cubic La2Mn2O7 in #227 was studied in HSE06, where its magnitude of the largest Mn magnetic moment within atomic spheres equals 2.80 μB.

cubic SrBi4Cu3O12 in #204 was studied in HSE06, where its magnitude of the largest Cu magnetic moment within atomic spheres equals 0.69 μB.

orthorhombic Ag3VF8 in #21 was studied in HSE06, where its magnitude of the largest V magnetic moment within atomic spheres equals 0.57 μB and its magnitude of the largest Ag magnetic moment within atomic spheres equals 0.39 μB.

monoclinic CuMgSi2O6 in #15 was studied in HSE06, where its magnitude of the largest Cu magnetic moment within atomic spheres equals 0.79 μB.